First-principles data

PBE gives Ga2AlP3 (space group P3m1) (-0.5% biaxial strain in the (11-20) plane) a lattice constant a of 3.881 angstrom, a unit-cell edge length c of 9.485 angstrom, a calculated density of 3.467 g/cm³, a mean distance to the closest neighbouring atom of 2.373 angstrom, a shortest bond length from Ga to its first coordination sphere of 2.373 angstrom and a longest Ga–X distance (X = first-shell neighbor) of 2.383 angstrom.
r²SCAN gives diindium sulfide (In2S) (space group No. 224) a cell volume per atom of 44.9 A^3/atom.